Computed values

At the DFT (PBEsol) level, Cu2TeSe6 [P-31m] shows a Voigt–Reuss–Hill shear modulus of 26.27 GPa, a Hill Young's modulus EH of 70.99 GPa, a C11 of 115.9 GPa, a C12 of 55.77 GPa, a C13 of 66.38 GPa and a C33 of 107.1 GPa.
According to DFT (PBEsol), Rb2SeI6 [Fm-3m] has a Voigt–Reuss–Hill shear modulus of 5.99 GPa, a Hill Young's modulus EH of 15.66 GPa, a C11 of 18.46 GPa, a C12 of 11.08 GPa and a C44 of 8.29 GPa.